First-principles data

V_O with NH added, near the amorphous SiO2/amorphous InGaZnO4 interface (3.3 Å into the amorphous InGaZnO4 from interface 1) was studied in TASK (remark: one site in one model; a metastable level in HSE06; the passivant doesn't stay bonded at the defect; includes a wider rearrangement of the stack; an unsure charge correction; the same calculation in HSE06 missed its lab check), where its transition level above valence band of amorphous InGaZnO4 (+2/+1) equals 1.38 eV.